Relaxed structures from a DFT study of Cu(hfac)2 adsorbed on Al-terminated θ-CuAl2(001) precovered with 10.9 H per nm²

They can include metastable forms and reference structures, such as a clean host or a free molecule. Learned potentials proposed many of the starting structures, and made any amorphous part.

A slab (Al80Cu30H20), relaxed in rev-vdW-DF2 with the first 60 atoms held:
130
Lattice="13.5152 0 0 0 13.5152 0 0 0 22.5" pbc="T T F"
Al 2.275 0.068 6
Al 5.474 0.428 6
Al 13.447 2.275 6
Al 3.131 2.635 6
Al 7.681 2.771 6
Al 10.88 3.131 6
Al 5.338 4.978 6
Al 8.537 5.338 6
Al 13.087 5.474 6
Al 2.771 5.834 6
Al 10.744 7.681 6
Al 0.428 8.041 6
Al 4.978 8.177 6
Al 8.177 8.537 6
Al 2.635 10.384 6
Al 5.834 10.744 6
Al 10.384 10.88 6
Al 0.068 11.24 6
Al 8.041 13.087 6
Al 11.24 13.447 6
Cu 0 0 7.218
Cu 9.461 1.352 7.218
Cu 5.406 2.703 7.218
Cu 1.352 4.055 7.218
Cu 10.812 5.406 7.218
Cu 6.758 6.758 7.218
Cu 2.703 8.109 7.218
Cu 12.164 9.461 7.218
Cu 8.109 10.812 7.218
Cu 4.055 12.164 7.218
Al 3.987 0.924 8.435
Al 7.186 1.284 8.435
Al 11.736 1.419 8.435
Al 1.419 1.779 8.435
Al 9.393 3.627 8.435
Al 12.591 3.987 8.435
Al 3.627 4.122 8.435
Al 6.826 4.482 8.435
Al 1.284 6.33 8.435
Al 4.482 6.69 8.435
Al 9.033 6.826 8.435
Al 12.232 7.186 8.435
Al 6.69 9.033 8.435
Al 9.889 9.393 8.435
Al 0.924 9.529 8.435
Al 4.122 9.889 8.435
Al 12.096 11.736 8.435
Al 1.779 12.096 8.435
Al 6.33 12.232 8.435
Al 9.529 12.591 8.435
Cu 0 0 9.653
Cu 9.461 1.352 9.653
Cu 5.406 2.703 9.653
Cu 1.352 4.055 9.653
Cu 10.812 5.406 9.653
Cu 6.758 6.758 9.653
Cu 2.703 8.109 9.653
Cu 12.164 9.461 9.653
Cu 8.109 10.812 9.653
Cu 4.055 12.164 9.653
Al 5.563 0.415 10.726
Al 3.089 2.554 10.723
Al 10.969 3.119 10.726
Al 8.493 5.259 10.725
Al 2.861 5.822 10.725
Al 0.385 7.963 10.726
Al 8.268 8.525 10.725
Al 5.791 10.666 10.726
Al 0.158 11.227 10.726
Al 11.196 13.369 10.726
Al 2.245 0.022 10.88
Al 13.503 2.275 10.879
Al 7.652 2.726 10.88
Al 5.393 4.977 10.878
Al 13.058 5.43 10.88
Al 10.8 7.681 10.879
Al 4.948 8.132 10.879
Al 2.692 10.384 10.88
Al 10.355 10.835 10.88
Al 8.096 13.088 10.879
Cu 0.045 0.05 12.138
Cu 9.404 1.348 12.138
Cu 5.451 2.752 12.138
Cu 1.294 4.051 12.138
Cu 10.856 5.455 12.138
Cu 6.699 6.753 12.138
Cu 2.748 8.158 12.138
Cu 12.107 9.457 12.137
Cu 8.153 10.861 12.138
Cu 3.999 12.16 12.138
Al 3.928 1.015 12.859
Al 11.704 1.524 12.863
Al 9.333 3.718 12.86
Al 3.593 4.225 12.862
Al 1.225 6.421 12.859
Al 9 6.931 12.862
Al 6.632 9.122 12.859
Al 0.892 9.633 12.863
Al 12.038 11.827 12.86
Al 6.299 12.336 12.863
Al 7.231 1.572 13.476
Al 1.173 1.924 13.478
Al 12.634 4.275 13.476
Al 6.575 4.623 13.479
Al 4.527 6.977 13.478
Al 11.985 7.327 13.478
Al 9.934 9.68 13.476
Al 3.877 10.031 13.478
Al 1.823 12.384 13.476
Al 9.283 12.733 13.477
H 2.815 1.481 14.021
H 11.996 2.698 14.021
H 8.221 4.184 14.022
H 3.887 5.4 14.02
H 0.112 6.887 14.021
H 9.295 8.104 14.019
H 5.519 9.588 14.02
H 1.186 10.807 14.019
H 10.926 12.292 14.021
H 6.591 13.51 14.021
H 0.647 2.116 14.978
H 7.386 2.111 14.976
H 6.051 4.819 14.978
H 12.791 4.814 14.975
H 4.681 7.517 14.977
H 11.458 7.526 14.976
H 3.35 10.229 14.977
H 10.089 10.219 14.975
H 1.98 12.922 14.976
H 8.757 12.93 14.976

A slab (Al80Cu30H20), relaxed in rev-vdW-DF2 with the first 60 atoms held:
130
Lattice="13.5152 0 0 0 13.5152 0 0 0 22.5" pbc="T T F"
Al 2.275 0.068 6
Al 5.474 0.428 6
Al 13.447 2.275 6
Al 3.131 2.635 6
Al 7.681 2.771 6
Al 10.88 3.131 6
Al 5.338 4.978 6
Al 8.537 5.338 6
Al 13.087 5.474 6
Al 2.771 5.834 6
Al 10.744 7.681 6
Al 0.428 8.041 6
Al 4.978 8.177 6
Al 8.177 8.537 6
Al 2.635 10.384 6
Al 5.834 10.744 6
Al 10.384 10.88 6
Al 0.068 11.24 6
Al 8.041 13.087 6
Al 11.24 13.447 6
Cu 0 0 7.218
Cu 9.461 1.352 7.218
Cu 5.406 2.703 7.218
Cu 1.352 4.055 7.218
Cu 10.812 5.406 7.218
Cu 6.758 6.758 7.218
Cu 2.703 8.109 7.218
Cu 12.164 9.461 7.218
Cu 8.109 10.812 7.218
Cu 4.055 12.164 7.218
Al 3.987 0.924 8.435
Al 7.186 1.284 8.435
Al 11.736 1.419 8.435
Al 1.419 1.779 8.435
Al 9.393 3.627 8.435
Al 12.591 3.987 8.435
Al 3.627 4.122 8.435
Al 6.826 4.482 8.435
Al 1.284 6.33 8.435
Al 4.482 6.69 8.435
Al 9.033 6.826 8.435
Al 12.232 7.186 8.435
Al 6.69 9.033 8.435
Al 9.889 9.393 8.435
Al 0.924 9.529 8.435
Al 4.122 9.889 8.435
Al 12.096 11.736 8.435
Al 1.779 12.096 8.435
Al 6.33 12.232 8.435
Al 9.529 12.591 8.435
Cu 0 0 9.653
Cu 9.461 1.352 9.653
Cu 5.406 2.703 9.653
Cu 1.352 4.055 9.653
Cu 10.812 5.406 9.653
Cu 6.758 6.758 9.653
Cu 2.703 8.109 9.653
Cu 12.164 9.461 9.653
Cu 8.109 10.812 9.653
Cu 4.055 12.164 9.653
Al 5.581 0.407 10.713
Al 3.079 2.552 10.73
Al 5.292 5.01 10.737
Al 8.53 5.246 10.723
Al 0.382 7.954 10.725
Al 8.281 8.524 10.721
Al 5.794 10.671 10.723
Al 0.166 11.221 10.721
Al 11.197 13.365 10.712
Al 2.801 5.839 10.752
Al 2.255 0.02 10.879
Al 13.442 2.297 10.85
Al 7.687 2.719 10.885
Al 10.854 3.16 10.886
Al 13.048 5.416 10.894
Al 10.81 7.661 10.892
Al 4.944 8.146 10.875
Al 2.695 10.374 10.887
Al 10.36 10.831 10.878
Al 8.117 13.094 10.899
Cu 0.067 0.032 12.124
Cu 5.453 2.723 12.099
Cu 1.321 4.046 12.134
Cu 6.699 6.798 12.101
Cu 12.105 9.444 12.139
Cu 8.167 10.866 12.139
Cu 4.006 12.147 12.135
Cu 9.422 1.378 12.171
Cu 10.829 5.409 12.168
Cu 2.753 8.141 12.154
Al 3.654 4.226 12.845
Al 3.942 1 12.851
Al 11.745 1.449 12.872
Al 6.936 4.531 12.874
Al 1.216 6.412 12.884
Al 9.004 6.919 12.863
Al 6.637 9.141 12.854
Al 0.889 9.618 12.864
Al 12.043 11.819 12.853
Al 6.306 12.333 12.861
Al 7.232 1.565 13.475
Al 1.196 1.911 13.462
Al 9.663 3.59 13.477
Al 12.679 4.253 13.481
Al 4.566 6.956 13.462
Al 11.976 7.31 13.482
Al 9.933 9.668 13.475
Al 3.878 10.024 13.479
Al 1.833 12.364 13.469
Al 9.294 12.74 13.485
H 2.845 1.464 14.018
H 12.154 2.639 13.978
H 8.089 4.242 14.039
H 4.038 5.333 14.039
H 0.115 6.908 14.038
H 9.275 8.097 14.023
H 5.519 9.569 14.024
H 1.186 10.793 14.02
H 10.938 12.288 14.022
H 6.59 13.507 14.021
H 0.719 2.093 14.979
H 7.379 2.104 14.975
H 10.156 3.438 14.992
H 12.864 4.808 14.969
H 4.757 7.442 14.978
H 11.452 7.5 14.982
H 3.357 10.21 14.981
H 10.095 10.207 14.974
H 1.989 12.907 14.967
H 8.762 12.928 14.982

A slab (Al80Cu30H20), relaxed in rev-vdW-DF2 with the first 60 atoms held:
130
Lattice="13.5152 0 0 0 13.5152 0 0 0 22.5" pbc="T T F"
Al 2.275 0.068 6
Al 5.474 0.428 6
Al 13.447 2.275 6
Al 3.131 2.635 6
Al 7.681 2.771 6
Al 10.88 3.131 6
Al 5.338 4.978 6
Al 8.537 5.338 6
Al 13.087 5.474 6
Al 2.771 5.834 6
Al 10.744 7.681 6
Al 0.428 8.041 6
Al 4.978 8.177 6
Al 8.177 8.537 6
Al 2.635 10.384 6
Al 5.834 10.744 6
Al 10.384 10.88 6
Al 0.068 11.24 6
Al 8.041 13.087 6
Al 11.24 13.447 6
Cu 0 0 7.218
Cu 9.461 1.352 7.218
Cu 5.406 2.703 7.218
Cu 1.352 4.055 7.218
Cu 10.812 5.406 7.218
Cu 6.758 6.758 7.218
Cu 2.703 8.109 7.218
Cu 12.164 9.461 7.218
Cu 8.109 10.812 7.218
Cu 4.055 12.164 7.218
Al 3.987 0.924 8.435
Al 7.186 1.284 8.435
Al 11.736 1.419 8.435
Al 1.419 1.779 8.435
Al 9.393 3.627 8.435
Al 12.591 3.987 8.435
Al 3.627 4.122 8.435
Al 6.826 4.482 8.435
Al 1.284 6.33 8.435
Al 4.482 6.69 8.435
Al 9.033 6.826 8.435
Al 12.232 7.186 8.435
Al 6.69 9.033 8.435
Al 9.889 9.393 8.435
Al 0.924 9.529 8.435
Al 4.122 9.889 8.435
Al 12.096 11.736 8.435
Al 1.779 12.096 8.435
Al 6.33 12.232 8.435
Al 9.529 12.591 8.435
Cu 0 0 9.653
Cu 9.461 1.352 9.653
Cu 5.406 2.703 9.653
Cu 1.352 4.055 9.653
Cu 10.812 5.406 9.653
Cu 6.758 6.758 9.653
Cu 2.703 8.109 9.653
Cu 12.164 9.461 9.653
Cu 8.109 10.812 9.653
Cu 4.055 12.164 9.653
Al 2.285 0.123 10.732
Al 5.57 0.41 10.731
Al 3.108 2.615 10.74
Al 10.98 3.115 10.714
Al 8.48 5.251 10.732
Al 10.699 7.716 10.722
Al 8.207 8.541 10.749
Al 5.787 10.644 10.716
Al 0.166 11.192 10.714
Al 11.193 13.364 10.719
Al 13.511 2.302 10.891
Al 7.646 2.72 10.884
Al 5.329 4.999 10.855
Al 13.115 5.486 10.853
Al 2.735 5.872 10.897
Al 0.463 8.068 10.884
Al 4.925 8.106 10.91
Al 2.692 10.333 10.903
Al 10.363 10.829 10.886
Al 8.101 13.074 10.885
Cu 0.022 0.087 12.101
Cu 9.399 1.333 12.132
Cu 5.447 2.725 12.137
Cu 10.846 5.406 12.085
Cu 6.727 6.748 12.138
Cu 12.173 9.496 12.13
Cu 4.027 12.139 12.104
Cu 1.309 4.078 12.177
Cu 2.696 8.122 12.21
Cu 8.172 10.84 12.155
Al 3.882 0.971 12.839
Al 9.067 6.936 12.838
Al 12.045 11.842 12.846
Al 11.691 1.534 12.852
Al 9.334 3.694 12.853
Al 3.633 4.168 12.898
Al 12.274 7.199 12.88
Al 6.625 9.118 12.88
Al 1.687 12.038 12.866
Al 6.309 12.319 12.859
Al 7.23 1.554 13.472
Al 1.16 1.9 13.47
Al 12.63 4.27 13.473
Al 6.595 4.609 13.464
Al 1.55 6.256 13.499
Al 4.573 6.971 13.497
Al 0.807 9.293 13.483
Al 10 9.66 13.463
Al 3.869 10.016 13.486
Al 9.29 12.726 13.478
H 2.771 1.329 14.037
H 12.009 2.68 14.019
H 8.244 4.168 14.019
H 4.054 5.35 13.998
H 13.439 6.78 13.991
H 9.453 8.043 14.032
H 5.521 9.603 14.034
H 1.235 10.945 14.035
H 10.939 12.291 14.019
H 6.592 13.493 14.017
H 0.655 2.04 14.983
H 7.387 2.096 14.97
H 6.125 4.804 14.982
H 12.743 4.754 14.994
H 2.038 6.085 15.012
H 4.755 7.519 14.988
H 0.608 8.828 15.001
H 3.359 10.226 14.988
H 10.176 10.155 14.976
H 8.771 12.918 14.98

A slab (Al80Cu30H20), relaxed in rev-vdW-DF2 with the first 60 atoms held:
130
Lattice="13.5152 0 0 0 13.5152 0 0 0 22.5" pbc="T T F"
Al 2.275 0.068 6
Al 5.474 0.428 6
Al 13.447 2.275 6
Al 3.131 2.635 6
Al 7.681 2.771 6
Al 10.88 3.131 6
Al 5.338 4.978 6
Al 8.537 5.338 6
Al 13.087 5.474 6
Al 2.771 5.834 6
Al 10.744 7.681 6
Al 0.428 8.041 6
Al 4.978 8.177 6
Al 8.177 8.537 6
Al 2.635 10.384 6
Al 5.834 10.744 6
Al 10.384 10.88 6
Al 0.068 11.24 6
Al 8.041 13.087 6
Al 11.24 13.447 6
Cu 0 0 7.218
Cu 9.461 1.352 7.218
Cu 5.406 2.703 7.218
Cu 1.352 4.055 7.218
Cu 10.812 5.406 7.218
Cu 6.758 6.758 7.218
Cu 2.703 8.109 7.218
Cu 12.164 9.461 7.218
Cu 8.109 10.812 7.218
Cu 4.055 12.164 7.218
Al 3.987 0.924 8.435
Al 7.186 1.284 8.435
Al 11.736 1.419 8.435
Al 1.419 1.779 8.435
Al 9.393 3.627 8.435
Al 12.591 3.987 8.435
Al 3.627 4.122 8.435
Al 6.826 4.482 8.435
Al 1.284 6.33 8.435
Al 4.482 6.69 8.435
Al 9.033 6.826 8.435
Al 12.232 7.186 8.435
Al 6.69 9.033 8.435
Al 9.889 9.393 8.435
Al 0.924 9.529 8.435
Al 4.122 9.889 8.435
Al 12.096 11.736 8.435
Al 1.779 12.096 8.435
Al 6.33 12.232 8.435
Al 9.529 12.591 8.435
Cu 0 0 9.653
Cu 9.461 1.352 9.653
Cu 5.406 2.703 9.653
Cu 1.352 4.055 9.653
Cu 10.812 5.406 9.653
Cu 6.758 6.758 9.653
Cu 2.703 8.109 9.653
Cu 12.164 9.461 9.653
Cu 8.109 10.812 9.653
Cu 4.055 12.164 9.653
Al 2.289 0.134 10.729
Al 5.577 0.415 10.736
Al 10.965 3.119 10.725
Al 8.486 5.253 10.706
Al 2.875 5.822 10.721
Al 0.381 7.943 10.713
Al 0.165 11.205 10.719
Al 11.187 13.362 10.714
Al 3.113 2.628 10.762
Al 10.718 7.704 10.839
Al 5.816 10.659 10.759
Al 13.498 2.287 10.883
Al 7.642 2.72 10.881
Al 5.409 4.988 10.899
Al 13.061 5.419 10.883
Al 4.975 8.146 10.893
Al 8.116 8.579 10.889
Al 2.736 10.354 10.888
Al 10.334 10.821 10.877
Al 8.1 13.069 10.895
Cu 0.006 0.074 12.112
Cu 9.389 1.344 12.138
Cu 10.871 5.442 12.125
Cu 2.752 8.147 12.133
Cu 12.1 9.443 12.126
Cu 4.025 12.156 12.109
Cu 5.43 2.754 12.153
Cu 1.305 4.035 12.155
Cu 6.719 6.786 12.161
Cu 8.125 10.821 12.166
Al 3.897 0.985 12.847
Al 9.321 3.721 12.85
Al 12.009 11.821 12.832
Al 11.68 1.536 12.855
Al 3.601 4.264 12.891
Al 1.238 6.398 12.857
Al 9.037 6.86 12.866
Al 0.854 9.51 12.92
Al 1.722 12.135 12.939
Al 6.302 12.317 12.881
Al 7.213 1.566 13.472
Al 1.156 1.886 13.47
Al 12.642 4.27 13.472
Al 6.574 4.635 13.488
Al 4.554 7.015 13.453
Al 11.989 7.314 13.464
Al 6.981 8.971 13.485
Al 9.961 9.668 13.485
Al 3.83 10.019 13.506
Al 9.266 12.727 13.483
H 5.463 9.685 13.668
H 2.772 1.332 14.035
H 12.018 2.688 14.02
H 8.218 4.184 14.02
H 3.901 5.453 14.033
H 0.129 6.878 14.011
H 9.433 8.049 13.977
H 1.212 10.841 14.001
H 10.924 12.314 14.004
H 6.575 13.508 14.027
H 4.711 7.617 14.93
H 0.66 2.032 14.987
H 7.382 2.108 14.969
H 6.056 4.837 14.989
H 12.793 4.81 14.971
H 11.515 7.503 14.981
H 7.44 8.849 15.011
H 3.344 10.227 15.015
H 10.163 10.226 14.969
H 8.751 12.918 14.986

A slab (Al80C10Cu31F12H22O4), relaxed in rev-vdW-DF2 with the first 60 atoms held:
159
Lattice="13.5152 0 0 0 13.5152 0 0 0 25" pbc="T T F"
Al 2.275 0.068 6
Al 5.474 0.428 6
Al 13.447 2.275 6
Al 3.131 2.635 6
Al 7.681 2.771 6
Al 10.88 3.131 6
Al 5.338 4.978 6
Al 8.537 5.338 6
Al 13.087 5.474 6
Al 2.771 5.834 6
Al 10.744 7.681 6
Al 0.428 8.041 6
Al 4.978 8.177 6
Al 8.177 8.537 6
Al 2.635 10.384 6
Al 5.834 10.744 6
Al 10.384 10.88 6
Al 0.068 11.24 6
Al 8.041 13.087 6
Al 11.24 13.447 6
Cu 0 0 7.218
Cu 9.461 1.352 7.218
Cu 5.406 2.703 7.218
Cu 1.352 4.055 7.218
Cu 10.812 5.406 7.218
Cu 6.758 6.758 7.218
Cu 2.703 8.109 7.218
Cu 12.164 9.461 7.218
Cu 8.109 10.812 7.218
Cu 4.055 12.164 7.218
Al 3.987 0.924 8.435
Al 7.186 1.284 8.435
Al 11.736 1.419 8.435
Al 1.419 1.779 8.435
Al 9.393 3.627 8.435
Al 12.591 3.987 8.435
Al 3.627 4.122 8.435
Al 6.826 4.482 8.435
Al 1.284 6.33 8.435
Al 4.482 6.69 8.435
Al 9.033 6.826 8.435
Al 12.232 7.186 8.435
Al 6.69 9.033 8.435
Al 9.889 9.393 8.435
Al 0.924 9.529 8.435
Al 4.122 9.889 8.435
Al 12.096 11.736 8.435
Al 1.779 12.096 8.435
Al 6.33 12.232 8.435
Al 9.529 12.591 8.435
Cu 0 0 9.653
Cu 9.461 1.352 9.653
Cu 5.406 2.703 9.653
Cu 1.352 4.055 9.653
Cu 10.812 5.406 9.653
Cu 6.758 6.758 9.653
Cu 2.703 8.109 9.653
Cu 12.164 9.461 9.653
Cu 8.109 10.812 9.653
Cu 4.055 12.164 9.653
Al 13.385 2.296 10.694
Al 10.403 10.965 10.694
Al 5.54 0.415 10.813
Al 7.653 2.699 10.833
Al 5.234 5.021 10.763
Al 2.749 5.873 10.793
Al 10.68 7.663 10.824
Al 0.434 7.907 10.791
Al 2.667 10.401 10.845
Al 8.084 13.069 10.849
Al 2.285 0.07 10.853
Al 3.136 2.648 10.859
Al 10.87 3.122 10.855
Al 8.54 5.32 10.856
Al 13.087 5.356 10.889
Al 5.025 8.183 10.853
Al 8.148 8.557 10.869
Al 5.856 10.754 10.878
Al 0.041 11.248 10.886
Al 11.303 13.428 10.898
Cu 9.564 1.258 12.062
Cu 5.375 2.703 12.104
Cu 1.448 4.14 12.148
Cu 2.859 8.149 12.127
Cu 12.251 9.329 12.092
Cu 8.157 10.857 12.117
Cu 4.097 12.16 12.105
Cu 0.066 13.462 12.106
Cu 10.795 5.312 12.164
Cu 6.844 6.809 12.187
Al 6.844 4.46 12.87
Al 1.293 1.857 12.973
Al 12.379 6.986 12.966
Al 1.032 9.498 12.961
Al 9.978 9.484 12.97
Al 4.026 0.84 13.12
Al 11.84 1.46 13.127
H 8.57 1.708 13.219
Al 9.519 3.338 13.288
Al 12.777 3.878 13.288
Al 3.6 3.858 13.42
Al 2.003 6.238 13.386
Al 9.084 6.575 13.397
Al 7.077 9.081 13.44
Al 3.943 10.049 13.399
Al 6.283 12.062 13.363
Al 1.927 12.344 13.409
Al 9.343 12.684 13.371
H 6.932 0.127 13.523
Al 4.769 7.1 13.482
H 11.68 9.829 13.487
H 10.902 11.97 13.543
H 3.711 5.622 13.817
H 7.974 3.851 13.92
H 5.484 9.379 13.862
H 1.208 10.864 13.876
H 2.632 1.461 13.96
Al 6.372 1.62 14.095
Al 12.407 12.545 14.054
O 9.467 8.226 14.235
H 11.717 0.544 14.61
H 4.885 0.809 14.612
O 13.058 6.756 14.557
Cu 10.78 4.812 14.659
H 10.094 3.278 14.893
H 3.407 10.283 14.889
H 6.095 11.566 14.876
H 2.089 12.894 14.908
H 8.902 13.064 14.856
H 3.666 3.416 14.963
O 8.877 5.806 15.027
O 12.728 4.075 15.092
C 0.851 6.585 15.082
H 4.857 7.386 15.053
C 8.323 8.705 15.078
F 0.917 8.99 15.153
F 9.788 10.584 15.26
H 12.881 11.707 15.314
H 7.07 2.074 15.439
C 0.243 4.304 15.942
C 8.048 6.367 15.943
C 1.152 7.819 15.912
C 1.015 5.401 15.966
C 7.747 7.671 15.969
C 8.929 9.772 15.984
F 0.795 2.003 16.073
F 6.397 4.679 16.088
F 2.422 7.884 16.331
F 7.998 10.55 16.549
H 1.851 5.426 16.668
H 7.015 8.036 16.691
C 0.497 3.115 16.835
C 7.344 5.363 16.817
F 0.347 7.961 16.979
F 9.696 9.255 16.969
F 8.199 4.439 17.304
F 12.915 2.791 17.557
F 1.524 3.298 17.685
F 6.699 5.936 17.852

A slab (Al80C10Cu31F12H22O4), relaxed in rev-vdW-DF2 with the first 60 atoms held:
159
Lattice="13.5152 0 0 0 13.5152 0 0 0 25" pbc="T T F"
Al 2.275 0.068 6
Al 5.474 0.428 6
Al 13.447 2.275 6
Al 3.131 2.635 6
Al 7.681 2.771 6
Al 10.88 3.131 6
Al 5.338 4.978 6
Al 8.537 5.338 6
Al 13.087 5.474 6
Al 2.771 5.834 6
Al 10.744 7.681 6
Al 0.428 8.041 6
Al 4.978 8.177 6
Al 8.177 8.537 6
Al 2.635 10.384 6
Al 5.834 10.744 6
Al 10.384 10.88 6
Al 0.068 11.24 6
Al 8.041 13.087 6
Al 11.24 13.447 6
Cu 0 0 7.218
Cu 9.461 1.352 7.218
Cu 5.406 2.703 7.218
Cu 1.352 4.055 7.218
Cu 10.812 5.406 7.218
Cu 6.758 6.758 7.218
Cu 2.703 8.109 7.218
Cu 12.164 9.461 7.218
Cu 8.109 10.812 7.218
Cu 4.055 12.164 7.218
Al 3.987 0.924 8.435
Al 7.186 1.284 8.435
Al 11.736 1.419 8.435
Al 1.419 1.779 8.435
Al 9.393 3.627 8.435
Al 12.591 3.987 8.435
Al 3.627 4.122 8.435
Al 6.826 4.482 8.435
Al 1.284 6.33 8.435
Al 4.482 6.69 8.435
Al 9.033 6.826 8.435
Al 12.232 7.186 8.435
Al 6.69 9.033 8.435
Al 9.889 9.393 8.435
Al 0.924 9.529 8.435
Al 4.122 9.889 8.435
Al 12.096 11.736 8.435
Al 1.779 12.096 8.435
Al 6.33 12.232 8.435
Al 9.529 12.591 8.435
Cu 0 0 9.653
Cu 9.461 1.352 9.653
Cu 5.406 2.703 9.653
Cu 1.352 4.055 9.653
Cu 10.812 5.406 9.653
Cu 6.758 6.758 9.653
Cu 2.703 8.109 9.653
Cu 12.164 9.461 9.653
Cu 8.109 10.812 9.653
Cu 4.055 12.164 9.653
Al 10.431 10.965 10.635
Al 13.384 2.314 10.66
Al 5.238 5.019 10.749
Al 7.92 13.1 10.718
Al 2.296 0.133 10.826
Al 2.753 5.874 10.791
Al 10.682 7.647 10.818
Al 0.425 7.914 10.787
Al 8.153 8.534 10.841
Al 5.873 10.702 10.798
Al 11.322 13.461 10.827
Al 5.442 0.475 10.865
Al 3.11 2.693 10.868
Al 10.872 3.115 10.854
Al 8.514 5.264 10.859
Al 13.076 5.385 10.875
Al 5.014 8.168 10.864
Al 2.673 10.389 10.877
Al 0.073 11.241 10.88
Al 7.615 2.606 10.971
Cu 9.522 1.259 12.08
Cu 5.282 2.709 12.129
Cu 1.423 4.185 12.144
Cu 2.822 8.132 12.128
Cu 12.238 9.362 12.099
Cu 8.126 10.813 12.071
Cu 4.153 12.113 12.063
Cu 0.046 13.489 12.097
Cu 10.785 5.32 12.167
Cu 6.838 6.801 12.182
Al 9.746 12.435 12.787
Al 6.781 4.458 12.901
Al 9.928 9.381 12.869
Al 1.186 1.927 12.973
Al 12.371 7.019 12.967
Al 0.994 9.494 12.981
Al 11.849 1.564 13.073
Al 9.425 3.377 13.206
Al 1.848 12.244 13.153
Al 3.765 0.732 13.254
Al 12.762 3.973 13.306
H 9.158 0.489 13.442
Al 1.973 6.243 13.398
Al 9.079 6.579 13.402
Al 4.74 7.005 13.429
Al 7.023 9.024 13.415
Al 3.91 9.92 13.425
H 11.557 9.894 13.444
H 6.894 0.189 13.492
Al 3.527 3.816 13.473
H 4.761 11.952 13.498
Al 6.594 12.035 13.476
H 3.69 5.613 13.86
H 5.544 9.652 13.88
H 1.225 10.877 13.941
H 2.534 1.723 13.999
H 7.903 3.842 13.961
H 10.888 12.057 13.95
Al 6.189 1.605 14.089
Al 12.466 12.718 14.135
O 9.429 8.255 14.247
H 2.563 13.075 14.41
H 4.769 0.724 14.648
H 11.713 0.709 14.598
O 13.049 6.765 14.557
Cu 10.714 4.725 14.682
H 10.024 3.203 14.809
H 4.861 7.531 14.944
H 3.389 10.308 14.886
H 3.645 3.468 15.039
O 8.912 5.807 15.036
H 6.503 11.667 15.03
O 12.681 4.103 15.117
C 0.835 6.589 15.1
C 8.259 8.703 15.073
F 0.903 8.997 15.174
F 9.351 10.844 15.306
H 6.942 2.028 15.415
H 13.013 11.989 15.436
C 1.14 7.823 15.93
C 0.184 4.329 15.983
C 0.976 5.412 15.997
C 8.083 6.354 15.96
C 7.734 7.646 15.972
C 8.794 9.796 15.996
F 0.711 2.024 16.158
F 6.477 4.629 16.207
F 2.414 7.885 16.341
H 1.805 5.433 16.706
H 6.999 7.985 16.703
F 9.783 9.337 16.803
F 7.823 10.296 16.779
C 0.406 3.15 16.897
C 7.442 5.344 16.877
F 0.343 7.967 17.002
F 8.343 4.447 17.333
F 12.806 2.845 17.599
F 1.416 3.335 17.767
F 6.837 5.916 17.937
